Computed values

hexagonal Mo3 Se2 Te6 W1 [P-6m2, hexagonal] / DFT-HSE06 / theoretical band gap: 0.76 eV
K2HgSnSe4 [I-42m] / r2SCAN+rVV10 / theoretical band gap: 1.93 eV [measured: K2HgSnSe4 (tetragonal): band gap 2.01 eV]
hexagonal Mg1 N2 W1 [P6_3/mmc, hexagonal] / DFT-HSE06 / theoretical band gap: 1.61 eV
tetragonal Cl3 Cs1 [I4/mcm, tetragonal] / G0W0 with spin-orbit coupling / theoretical band gap: 5.29 eV
rhombohedral Ba2 Hf1 O6 Po1 [R-3, rhombohedral] / DFT-r2SCAN / theoretical band gap: 3.32 eV
cubic Ba2 F6 Zn1 [Fm-3m, cubic] / DFT-HSE06 / theoretical band gap: 7.49 eV
rhombohedral B2 In1 O6 Tl1 [R-3, rhombohedral] / DFT-HSE06 / theoretical band gap: 3.20 eV
orthorhombic Mo3 S4 Se2 [Amm2, orthorhombic] / DFT-HSE06 / theoretical band gap: 1.79 eV
MgCuAs [P4/nmm] / DFT-r2SCAN / theoretical band gap: 0.12 eV
tetragonal Cu1 Lu7 Pd6 Y2 [P4/mmm, tetragonal] / DFT-r2SCAN / theoretical band gap: 0.00 eV
triclinic O13 Te5 Y2 [P-1, triclinic] / G0W0 with spin-orbit coupling / theoretical band gap: 4.85 eV
BaInGeH [P3m1] / DFT-HSE06 / theoretical band gap: 0.83 eV